| crystal | symmetry | functional | calculated minimum direct band gap [eV] |
|---|---|---|---|
| CH<sub>4</sub> (methane) | #217 | DD-r2SCANH | 12.80 |